First-principles data

OsAl [Pm3̄m, #221], Cl bound to the Os vacancy, Cl with 8 Al and 5 Os neighbors; r²SCAN+rVV10 on rescaled r²SCAN geometries (remark: not checked against measurements); Eb of interstitial Cl to the vacancy (no ZPE, Eb > 0 for attraction): 4.56 eV; zero-point-corrected vacancy binding energy E_bind of interstitial Cl (ZPE from r2SCAN, positive when binding is favorable): 4.60 eV